Simulation summary

compound & case & method & remark & result \\
\hline
amorphous TiO2 with 4.1 OH per nm² & tetrakis(dimethylamido)hafnium adsorbed on a full inhibitor layer of 3-hexyne (bound by hexyne + H* → C6H11*; 2.7 per nm²), less one molecule per cell,, 1.46 nm² cell & transition-state theory on rev-vdW-DF2//r2SCAN+rVV10 & not checked against measurements; it binds more strongly between the inhibitors; one patch of a glass that a learned potential made; rates may be too high at low temperature; with estimated vibrations & log10[k_des,mol (s⁻¹)] at 150 °C 12.1 \\
2×1-reconstructed Si(100) with both atoms of each dimer terminated by one H apiece & dicarbonyl(cyclopentadienyl)(ethyl)ruthenium adsorbed, 1.18 nm² periodic slab model & transition-state theory on ωB97M-V//r2SCAN+rVV10 & not checked against measurements & log10[k_des,mol (s⁻¹)] at 150 °C 11.3; log10[k_des,mol (s⁻¹)] at 250 °C 12.5 \\
non-crystalline HfO₂ with 6.7 surface OH groups per square nanometer & dimethylbis(methylcyclopentadienyl)hafnium adsorbed on a full inhibitor layer of aniline (bound by aniline + OH* → C6H6N* + H2O; 4.2 per nm²), 1.19 nm² periodic slab model & transition-state theory on rev-vdW-DF2//r2SCAN+rVV10 & not checked against measurements; crowded by its periodic images; one patch of a glass that a learned potential made; with estimated vibrations & log10[k_des,mol (s⁻¹)] at 150 °C 12.1 \\
Mo(110) (clean surface) & tetrakis(dimethylamido)molybdenum adsorbed on a full inhibitor layer of butanethiol (bound by BuSH → C4H9S* + ½ H2; 5.9 per nm²), less one molecule per cell,, 1.54 nm² periodic slab model & transition-state theory on optB88-vdW//r2SCAN+rVV10 & not checked against measurements; its electronic state is in doubt; with estimated vibrations & log10[k_des,mol (s⁻¹)] at 150 °C 10.2; log10[k_des,mol (s⁻¹)] at 250 °C 11.8; log10[k_des,mol (s⁻¹)] at 350 °C 12.9 \\